First-principles data

Compound; Space group; System; Functional; Result
CsTlIrF6; P312, No. 149; 193Ir Mössbauer spectroscopy; r²SCAN; "Ir Mössbauer ΔEQ 6.91 mm/s; main component Vzz of the EFG tensor at Ir 44.8 ×10²¹ V/m²; η of the EFG at Ir 0.00"
La2Pt4AuAl3; P-4m2, No. 115; 197Au Mössbauer spectroscopy; r²SCAN; "Au Mössbauer ΔEQ 0.01 mm/s; main component Vzz of the EFG tensor at Au 0.053 ×10²¹ V/m²; η of the EFG at Au 0.00"